r²SCAN predicts that Pd<sub>2</sub>Mg<sub>2</sub>CaAs<sub>2</sub> in No. 166 has an average Ca Bader charge of 1.44 e, an average Mg Bader charge of 1.60 e, an average Pd Bader charge of -1.01 e and an average As Bader charge of -1.30 e.
r²SCAN gives Cu<sub>2</sub>Mg<sub>2</sub>Sr in No. 12 an average Sr Bader charge of 1.31 e, an average Mg Bader charge of 0.96 e and an average Cu Bader charge of -1.61 e.